Computed values

HSE06+D3 run on rhombohedral S2Zr [R-3m, rhombohedral] finished: volume per atom = 24 Å³/atom
PET-OMat-S (machine-learned potential) run on orthorhombic Al2AsInSb2 [Imm2, orthorhombic] finished: volume per atom = 30 Å³/atom
rev-vdW-DF2 run on trigonal O8Re2Zn [P-3m1, trigonal] (remark: doubtful: the pseudopotential, basis or grid may have caused an error) finished: volume per atom = 16 Å³/atom
PBEsol run on TlPbBr3 [Cmcm] finished: volume per atom = 34 Å³/atom
r2SCAN run on tetragonal Ni4PdSc5 [P4/mmm, tetragonal] finished: volume per atom = 16 Å³/atom
r2SCAN run on orthorhombic PbSnTi4 [Amm2, orthorhombic] finished: volume per atom = 19 Å³/atom
SevenNet-0 (machine-learned potential) run on orthorhombic Au5FePd6 [Cmmm, orthorhombic] finished: volume per atom = 16 Å³/atom
r2SCAN run on tetragonal CGe2LaTa2 [P4/mmm, tetragonal] finished: volume per atom = 18 Å³/atom